Computed values

Formula & Symmetry & Case & Method & Remark & Computed E$_{gap}$ [eV] \\
\hline
tetragonal NiRu$_{4}$Zr$_{5}$(110) surface & No. 123 & 4.5 Å film & HSE12s & - & 0.00 \\
orthorhombic Au$_{2}$Rb$_{2}$SeTe(010) surface & No. 38 & 14.0 Å film & SG4 & doubtful: the cells may differ in a second way, such as a distortion that only some of them made, so their differences needn't come from the stated change & 1.74 \\